According to PBE0-D3(BJ)/SMD//B3LYP-D4, the aqueous cleavage of the Si-N bond of Si(NHSiH3)F2-NHSiH3 (a cluster model of silicon nitride) by acid hydrolysis with H3O⁺ (3 further explicit waters, etchant at 1 mol/L, associative path) (remark: this method missed its lab check; ωB97M-V's Si-N barriers are far below those from measured etch rates) has a free energy of activation ΔG_act (25 °C, max. rise from reactants or any prior minimum) of 58.6 kJ mol⁻¹ and a log10(k_Eyring/s⁻¹) per bond at 25 °C with 1 mol/L etchant of 2.5.
According to ωB97M-V/SMD//B3LYP-D4, HF2⁻-mediated Si–O bond breaking with NH4⁺ participation in the SiO2 model compound SiF3-OSi(OH)3 in water (3 further explicit waters, etchant at 1 mol/L, its parts already together, associative path) (remark: this method missed its lab check) has a free energy of activation ΔG_act (25 °C, max. rise from reactants or any prior minimum) of 16.8 kJ mol⁻¹ and a log10 of the per-bond transition state theory rate in s⁻¹ at 25 °C with 1 M preformed etchant complex of 9.9.
At the r²SCAN-D4/SMD//B3LYP-D4 level, the aqueous oxidation of the Si-Si bond of SiH3-SiH3 (a cluster model of silicon) by H2SO5 (3 further explicit waters, etchant at 1 mol/L, its parts already together, one-step oxidation) (remark: this method missed its lab check) shows a free energy of activation ΔG_act (25 °C, max. rise from reactants or any prior minimum) of 82.9 kJ mol⁻¹ and a log10 of the per-bond transition state theory rate in s⁻¹ at 25 °C with 1 M preformed etchant complex of -1.7.
According to r²SCAN-D4/SMD//B3LYP-D4, the aqueous cleavage of the Si-Br bond of Si(SiH3)3-Br (a cluster model of silicon after a halogen's etch) by water (helped by F⁻) (3 further explicit waters, etchant at 1 mol/L, an alternative to the lowest path found, direct path with no adduct) (remark: this method missed its lab check; rough, as a constrained structure stands in for a saddle) has a free energy of activation ΔG_act (25 °C, max. rise from reactants or any prior minimum) of 31.2 kJ mol⁻¹.
At the PBE0-D3(BJ)/SMD//B3LYP-D4 level, Ga-As bond breaking by H2O, with assistance from NH3, in the water-solvated Ga(OH)2(H2O)-AsH2 cluster model of GaAs (3 further explicit waters, etchant at 1 mol/L, hydrolysis) (remark: this method missed its lab check; the metal has fewer neighbors than in many solids, so may react far more easily than its film; the metal may hold too few waters; ωB97M-V's barriers on metals are below measured ones) shows an activation free energy at 25 °C (largest rise from the reactants or any earlier minimum, on or off the pathway) of 84.8 kJ mol⁻¹ and a log10(k_Eyring/s⁻¹) per bond at 25 °C with 1 mol/L etchant of -2.1.
At the ωB97M-V/C-PCM//B3LYP-D4 level, the cleavage of the Zn–O bond of the Zn(OH)(H2O)2–OZn(OH)(H2O)2 cluster by HCl in aqueous solution (model of In, Ga, Zn or Sn oxide, e.g. IGZO or ITO) (3 further explicit waters, etchant at 1 mol/L, its parts already together, an alternative to the lowest path found, a path on which the metal first binds the new group) (remark: this method missed its lab check; rough, as a constrained structure stands in for a saddle; the metal has fewer neighbors than in many solids, so may react far more easily than its film; the metal may hold too few waters; ωB97M-V's barriers on metals are below measured ones; forms with a further bridge, which can be much lower, were left out) shows a free energy of activation ΔG_act (25 °C, max. rise from reactants or any prior minimum) of 62.5 kJ mol⁻¹.
According to PBE0-D3(BJ)/SMD//B3LYP-D4, the breaking of the Si-O bond in a cluster model of SiO2, Si(OSiH3)(OH)2-OH, on reaction with H3PO4 in the aqueous phase (3 further explicit waters, etchant at 1 mol/L, associative path) (remark: this method missed its lab check) has a free energy of activation ΔG_act (25 °C, max. rise from reactants or any prior minimum) of 54.0 kJ mol⁻¹ and a log10(k_Eyring/s⁻¹) per bond at 25 °C with 1 mol/L etchant of 3.3.
According to ωB97M-V/SMD//B3LYP-D4, the aqueous oxidation of the Si-Si bond of Si(SiH3)F2-SiH3 (a cluster model of silicon) by H2O2 with F⁻ (3 further explicit waters, etchant at 1 mol/L, its parts already together, multistep oxidation) (remark: this method missed its lab check) has an activation free energy at 25 °C (largest rise from the reactants or any earlier minimum, on or off the pathway) of 54.5 kJ mol⁻¹ and a log10 of the per-bond transition state theory rate in s⁻¹ at 25 °C with 1 M preformed etchant complex of 3.2.
According to DLPNO-CCSD(T)/CBS//B3LYP-D4 plus ωB97M-V/SMD solvation, the aqueous cleavage of the Si-Si bond of SiH2(SiH3)-SiH3 (a cluster model of silicon) by water (helped by NH3) (3 further explicit waters, etchant at 1 mol/L, associative path) (remark: this method missed its lab check) has a free energy of activation ΔG_act (25 °C, max. rise from reactants or any prior minimum) of 100.4 kJ mol⁻¹ and a log10(k_Eyring/s⁻¹) per bond at 25 °C with 1 mol/L etchant of -4.8.
According to LC-ωPBE-D3(BJ)/SMD//B3LYP-D4, the reaction in water of the HF2⁻ anion with the silicon nitride model compound SiF3-NHSiH3 to break the Si–N bond (no further explicit waters, etchant at 1 mol/L, associative path) (remark: this method missed its lab check; with so few waters the separated reactants lie too high, so the etchant seems too reactive; ωB97M-V's Si-N barriers are far below those from measured etch rates) has a free energy of activation ΔG_act (25 °C, max. rise from reactants or any prior minimum) of 37.7 kJ mol⁻¹ and a log10(k_Eyring/s⁻¹) per bond at 25 °C with 1 mol/L etchant of 6.2.
According to LC-ωPBE-D3(BJ)/SMD//B3LYP-D4, the aqueous cleavage of the Si-O bond of Si(OH)3-OH by HO2⁻ (keeping its O-O bond) (3 further explicit waters, etchant at 1 mol/L, associative path) (remark: this method missed its lab check) has a free energy of activation ΔG_act (25 °C, max. rise from reactants or any prior minimum) of 58.9 kJ mol⁻¹ and a log10(k_Eyring/s⁻¹) per bond at 25 °C with 1 mol/L etchant of 2.5.
At the PBE0-D3(BJ)/SMD//B3LYP-D4 level, the aqueous cleavage of the In-As bond of In(OH)2(H2O)-AsH2 (a cluster model of InAs) by acetic acid (3 further explicit waters, etchant at 1 mol/L, a path on which the metal first binds the new group) (remark: this method missed its lab check; the metal has fewer neighbors than in many solids, so may react far more easily than its film; the metal may hold too few waters; ωB97M-V's barriers on metals are below measured ones) shows an activation free energy at 25 °C (largest rise from the reactants or any earlier minimum, on or off the pathway) of 86.9 kJ mol⁻¹ and a log10(k_Eyring/s⁻¹) per bond at 25 °C with 1 mol/L etchant of -2.4.
At the LC-ωPBE-D3(BJ)/SMD//B3LYP-D4 level, the aqueous-phase hydrolysis of the Ga-P linkage by H3O⁺ in the Ga(OH)2(H2O)-PH2 cluster representing GaP (2 further explicit waters, etchant at 1 mol/L, hydrolysis) (remark: this method missed its lab check; the metal has fewer neighbors than in many solids, so may react far more easily than its film; the metal may hold too few waters; ωB97M-V's barriers on metals are below measured ones) shows a free energy of activation ΔG_act (25 °C, max. rise from reactants or any prior minimum) of 55.5 kJ mol⁻¹ and a log10(k_Eyring/s⁻¹) per bond at 25 °C with 1 mol/L etchant of 3.1.
At the PBE0-D3(BJ)/SMD//B3LYP-D4 level, the aqueous cleavage of the B-O bond of B(OH)2-OSi(OH)3 (a cluster model of borosilicate glass) by water (helped by acetic acid) (3 further explicit waters, etchant at 1 mol/L, an alternative to the lowest path found, associative path) (remark: this method missed its lab check) shows a free energy of activation ΔG_act (25 °C, max. rise from reactants or any prior minimum) of 45.5 kJ mol⁻¹.
According to ωB97M-V/SMD//B3LYP-D4, the aqueous cleavage of the Si-O bond of SiF3-OSO2OH (a cluster model of SiO2 in sulfuric acid) by water (helped by H3PO4) (3 further explicit waters, etchant at 1 mol/L, associative path) (remark: this method missed its lab check; a lower path may exist) has an activation free energy at 25 °C (largest rise from the reactants or any earlier minimum, on or off the pathway) of 29.9 kJ mol⁻¹ and a log10(k_Eyring/s⁻¹) per bond at 25 °C with 1 mol/L etchant of 7.6.
According to PBE0-D3(BJ)/SMD//B3LYP-D4, the aqueous cleavage of the Si-C bond of Si(OH)3-C≡CH (a cluster model of a low-k film, as made or after a plasma) by acid hydrolysis with H3O⁺ (3 further explicit waters, etchant at 1 mol/L, associative path) (remark: this method missed its lab check; probably too high, as the hydronium must stay beside the bond) has a free energy of activation ΔG_act (25 °C, max. rise from reactants or any prior minimum) of 143.5 kJ mol⁻¹ and a log10(k_Eyring/s⁻¹) per bond at 25 °C with 1 mol/L etchant of -12.3.
At the r²SCAN-D4/SMD//B3LYP-D4 level, the aqueous cleavage of the Si-Si bond of SiH(OH)-SiH2 in the ring SiH(OH)(SiH2)3 (a cluster model of amorphous silicon) by HF (3 further explicit waters, etchant at 1 mol/L, associative path) (remark: this method missed its lab check) shows a free energy of activation ΔG_act (25 °C, max. rise from reactants or any prior minimum) of 50.6 kJ mol⁻¹ and a log10(k_Eyring/s⁻¹) per bond at 25 °C with 1 mol/L etchant of 3.9.
At the r²SCAN-D4/SMD//B3LYP-D4 level, the aqueous-phase hydrolysis of the Si-O linkage by H3O⁺ in the Si(OSiH3)(OH)2-OSiH3 cluster representing SiO2 (3 further explicit waters, etchant at 1 mol/L, an alternative to the lowest path found, associative path) (remark: this method missed its lab check; probably too high, as the hydronium must stay beside the bond) shows a free energy of activation ΔG_act (25 °C, max. rise from reactants or any prior minimum) of 83.7 kJ mol⁻¹.
At the ωB97M-V/SMD//B3LYP-D4 level, the aqueous oxidation of the Si-Si bond of SiH2(SiH3)-SiH3 (a cluster model of silicon) by H2O2 with F⁻ (3 further explicit waters, etchant at 1 mol/L, its parts already together, multistep oxidation) (remark: this method missed its lab check) shows a free energy of activation ΔG_act (25 °C, max. rise from reactants or any prior minimum) of 106.0 kJ mol⁻¹ and a log10 of the per-bond transition state theory rate in s⁻¹ at 25 °C with 1 M preformed etchant complex of -5.8.
At the r²SCAN-D4/SMD//B3LYP-D4 level, aqueous-phase oxidation by H2O2 of the Si-H bond in silicon modeled as a Si(SiH3)3-H cluster (3 further explicit waters, etchant at 1 mol/L, multistep oxidation) (remark: this method missed its lab check) shows a free energy of activation ΔG_act (25 °C, max. rise from reactants or any prior minimum) of 112.8 kJ mol⁻¹ and a log10(k_Eyring/s⁻¹) per bond at 25 °C with 1 mol/L etchant of -7.0.
According to r²SCAN-D4/SMD//B3LYP-D4, Si nitride Si-N bond cleavage by HF + H3O⁺ (Si(NHSiH3)2F-NHSiH3 cluster, water as solvent) (3 further explicit waters, etchant at 1 mol/L, its parts already together, associative path) (remark: this method missed its lab check; ωB97M-V's Si-N barriers are far below those from measured etch rates) has a free energy of activation ΔG_act (25 °C, max. rise from reactants or any prior minimum) of 35.6 kJ mol⁻¹ and a log10 of the per-bond transition state theory rate in s⁻¹ at 25 °C with 1 M preformed etchant complex of 6.6.
According to LC-ωPBE-D3(BJ)/SMD//B3LYP-D4, the aqueous cleavage of the Si-N bond of Si(NH2)F2-NH2 (a cluster model of silicon nitride) by water (helped by H3PO4) (3 further explicit waters, etchant at 1 mol/L, associative path) (remark: this method missed its lab check; ωB97M-V's Si-N barriers are far below those from measured etch rates) has a free energy of activation ΔG_act (25 °C, max. rise from reactants or any prior minimum) of 71.5 kJ mol⁻¹ and a log10(k_Eyring/s⁻¹) per bond at 25 °C with 1 mol/L etchant of 0.3.
According to ωB97M-V/SMD//B3LYP-D4, aqueous-phase scission of the germanium–oxygen bond in GeCl2(OH)-OGeH3 (a molecular model for GeO2) by the HF2⁻ ion (3 further explicit waters, etchant at 1 mol/L, a second alternative to the lowest path found, associative path) (remark: this method missed its lab check) has a free energy of activation ΔG_act (25 °C, max. rise from reactants or any prior minimum) of 32.9 kJ mol⁻¹.
At the PBE0-D3(BJ)/SMD//B3LYP-D4 level, the aqueous cleavage of the B-O bond of B(OH)2-OPO(OH)2 (a cluster model of borophosphosilicate glass) by HF with H3O⁺ (3 further explicit waters, etchant at 1 mol/L, its parts already together, an alternative to the lowest path found, associative path) (remark: this method missed its lab check) shows a free energy of activation ΔG_act (25 °C, max. rise from reactants or any prior minimum) of 37.7 kJ mol⁻¹.
At the ωB97M-V/SMD//B3LYP-D4 level, the reaction in water of the HF2⁻ anion with the silicon nitride model compound Si(NHSiH3)(NH2)2-NH2 to break the Si–N bond (3 further explicit waters, etchant at 1 mol/L, an alternative to the lowest path found, associative path) (remark: this method missed its lab check; ωB97M-V's Si-N barriers are far below those from measured etch rates) shows a free energy of activation ΔG_act (25 °C, max. rise from reactants or any prior minimum) of 34.4 kJ mol⁻¹.
According to ωB97M-V/C-PCM//B3LYP-D4, Si-N bond breaking in silicon nitride (modeled by the cluster Si(NH2)3-NH2) by an aqueous etchant of HF plus H3PO4 (3 further explicit waters, etchant at 1 mol/L, its parts already together, an alternative to the lowest path found, associative path) (remark: this method missed its lab check; ωB97M-V's Si-N barriers are far below those from measured etch rates) has a free energy of activation ΔG_act (25 °C, max. rise from reactants or any prior minimum) of 102.8 kJ mol⁻¹.
At the PBE0-D3(BJ)/SMD//B3LYP-D4 level, aqueous-phase Ge–H bond cleavage by H2O in a GeH(GeH3)2–H cluster representing germanium (2 further explicit waters, in pure water, direct path with no adduct) (remark: this method missed its lab check; ωB97M-V's barriers for Ge and SiGe are far above those from measured etch rates) shows a free energy of activation ΔG_act (25 °C, max. rise from reactants or any prior minimum) of 209.8 kJ mol⁻¹ and a log₁₀(k_TST/s⁻¹) per bond (pure H₂O, 25 °C) of -24.0.
According to LC-ωPBE-D3(BJ)/SMD//B3LYP-D4, hydrolytic Si–Cl scission in SiCl3-Cl by H3O⁺ under acidic aqueous conditions (3 further explicit waters, etchant at 1 mol/L, associative path) (remark: this method missed its lab check; probably too high, as the hydronium must stay beside the bond) has a free energy of activation ΔG_act (25 °C, max. rise from reactants or any prior minimum) of 84.3 kJ mol⁻¹ and a log10(k_Eyring/s⁻¹) per bond at 25 °C with 1 mol/L etchant of -2.0.
According to ωB97M-V/C-PCM//B3LYP-D4, the aqueous cleavage of the Si-O bond of SiF3-OSi(OH)2F (a cluster model of SiO2) by HF with H3O⁺ (3 further explicit waters, etchant at 1 mol/L, its parts already together, an alternative to the lowest path found, associative path) (remark: this method missed its lab check) has a free energy of activation ΔG_act (25 °C, max. rise from reactants or any prior minimum) of 61.9 kJ mol⁻¹.
At the ωB97M-V/C-PCM//B3LYP-D4 level, the breaking of the In-N bond in a cluster model of InN, In(OH)2(H2O)-NHIn(OH)2(H2O), on reaction with HCl in the aqueous phase (3 further explicit waters, etchant at 1 mol/L, its parts already together, a path on which the metal first binds the new group) (remark: this method missed its lab check; the metal has fewer neighbors than in many solids, so may react far more easily than its film; the metal may hold too few waters; ωB97M-V's barriers on metals are below measured ones; forms with a further bridge, which can be much lower, were left out) shows a free energy of activation ΔG_act (25 °C, max. rise from reactants or any prior minimum) of 62.0 kJ mol⁻¹ and a log10 of the per-bond transition state theory rate in s⁻¹ at 25 °C with 1 M preformed etchant complex of 1.9.
According to LC-ωPBE-D3(BJ)/SMD//B3LYP-D4, the aqueous cleavage of the Hf-O bond of Hf(OH)3-OTi(OH)3 (a cluster model of doped or mixed HfO2) by H3PO4 (3 further explicit waters, etchant at 1 mol/L, an alternative to the lowest path found, a path on which the metal first binds the new group) (remark: this method missed its lab check; rough, as a constrained structure stands in for a saddle; the metal has fewer neighbors than in many solids, so may react far more easily than its film; the metal may hold too few waters; ωB97M-V's barriers on metals are below measured ones; forms with a further bridge, which can be much lower, were left out) has a free energy of activation ΔG_act (25 °C, max. rise from reactants or any prior minimum) of 83.7 kJ mol⁻¹.
According to r²SCAN-D4/SMD//B3LYP-D4, the aqueous cleavage of the P-O bond of PO(OH)2-OSi(OH)3 (a cluster model of phosphosilicate glass) by H3PO4 (3 further explicit waters, etchant at 1 mol/L, direct path with no adduct) (remark: this method missed its lab check) has a free energy of activation ΔG_act (25 °C, max. rise from reactants or any prior minimum) of 146.4 kJ mol⁻¹ and a log10(k_Eyring/s⁻¹) per bond at 25 °C with 1 mol/L etchant of -12.9.